Computed values

BiSnAu (space group I4mm)
functional: rVV10
remark: without LO-TO splitting
highest-frequency Γ mode without LO–TO splitting: 92 cm-1

NpNa$_{5}$O$_{6}$ (space group C2/m), +2.25% biaxial strain in the (100) plane
functional: DFT (PBEsol)
remark: without LO-TO splitting
highest-frequency Γ mode without LO–TO splitting: 668 cm-1

EuMg2Ag4 (space group I4/mmm)
functional: SevenNet-0 (machine-learned potential)
remark: without LO-TO splitting
highest-frequency Γ mode without LO–TO splitting: 311 cm-1

SiSn (space group P63mc)
functional: r2SCAN meta-GGA
remark: without LO-TO splitting
highest-frequency Γ mode without LO–TO splitting: 349 cm-1

CuCo$_{2}$CrN (space group P4/mmm)
functional: DFT (PBEsol)
remark: without LO-TO splitting
highest-frequency Γ mode without LO–TO splitting: 644 cm-1

AcLi$_{3}$As$_{2}$ (space group P$\bar{3}$m1)
functional: HSE06 hybrid DFT
remark: without LO-TO splitting
highest-frequency Γ mode without LO–TO splitting: 390 cm-1

C$_{40}$H$_{60}$N$_{2}$O$_{6}$ (space group P$\bar{1}$), at 2 GPa
functional: rVV10
remark: without LO-TO splitting
highest-frequency Γ mode without LO–TO splitting: 3171 cm-1

In$_{3}$AuCa (space group I4mm)
functional: HSE06 hybrid DFT
remark: without LO-TO splitting
highest-frequency Γ mode without LO–TO splitting: 175 cm-1

TiZrPb$_{2}$N$_{4}$ (space group P4mm)
functional: PET-MAD-S 1.6 (machine-learned potential)
remark: without LO-TO splitting
highest-frequency Γ mode without LO–TO splitting: 667 cm-1

CuRhW$_{2}$Nb$_{4}$ (space group R$\bar{3}$m)
functional: SevenNet-0 (machine-learned potential)
remark: without LO-TO splitting
highest-frequency Γ mode without LO–TO splitting: 193 cm-1

Ir3Pd5 (space group Cmmm)
functional: PET-MAD-S 1.6 (machine-learned potential)
remark: without LO-TO splitting
highest-frequency Γ mode without LO–TO splitting: 227 cm-1

TiNi5 (space group Cmmm)
functional: MEAM (force field)
remark: without LO-TO splitting
highest-frequency Γ mode without LO–TO splitting: 342 cm-1